Calculated properties

TiN(111) with a monolayer of O occupying the next N sites and an H:O ratio of 1:3 in that layer, versus amorphous SiO$_{2}$ with 4.1 OH per nm², initial uptake of bis(cyclopentadienyl)cobalt with no inhibitor, under 10 Pa of precursor
functional: transition-state theory on rev-vdW-DF2//r²SCAN+rVV10 (no better than guessing on published processes)
remark: this method missed its lab check on sticking probabilities; first steps on ideal surfaces, not a film's selectivity; one patch of a glass that a learned potential made; the slab has a lower form; this approach missed its lab check on selectivity; uptake on oxidised TiN is rough
log10 of the uptake rate on oxidised TiN over that on SiO$_{2}$ at 150 °C: 2.5
log10 of the uptake rate on oxidised TiN over that on SiO$_{2}$ at 250 °C: 1.0
log10 of the uptake rate on oxidised TiN over that on SiO$_{2}$ at 350 °C: 0.1